Task: estimate the PBEsol ΔSCF on r2SCAN geometries result for the Cl-O pair (Cl_C–O_i) in 4H-SiC (4H polytype, charge -1, on the C site with 4 Si at 1.89 Å, atom: Si with 3 C at 1.86 Å, 1 Cl at 2.31 Å and 2 Si at 2.45 to 2.46 Å, 2.3 Å from the defect) (remark: such values missed their lab check; the frozen core may make Si's shifts 10 to 20% too large).
Answer: Si 2p BE shift referenced to the same crystallographic site in the pristine host -1.36 eV and Si 2p XPS chemical shift vs. the mean of all silicon sites in the defect-free crystal -1.34 eV